Na2AgUCl8 in P2/m; r2SCAN+U shifted to the HSE06 gap; n∞: 1.83; optical permittivity ε_opt: 3.36; index of refraction at 589 nm: 1.74; optical birefringence (λ → ∞): 0.176; birefringence at 589 nm: 0.249; direct absorption onset at α = 1 μm⁻¹: 1.75 eV
Rb3Ca2UTe6 in C2/m; r2SCAN+rVV10 shifted to the HSE06 gap; n∞: 2.49; optical permittivity ε_opt: 6.22; index of refraction at 589 nm: 2.46; optical birefringence (λ → ∞): 0.159; birefringence at 589 nm: 0.322; direct absorption onset at α = 1 μm⁻¹: 1.64 eV
GdCo2Si2 in I4/mmm; r²SCAN; ⟨q_Bader⟩(Gd): 1.56 e; ⟨q_Bader⟩(Co): -0.61 e; ⟨q_Bader⟩(Si): -0.18 e
RbNaY2F8 in Pmmm; r²SCAN; minimum Y–F interatomic distance: 2.29 Å; minimum Na–F interatomic distance: 2.53 Å; minimum Rb–F interatomic distance: 2.66 Å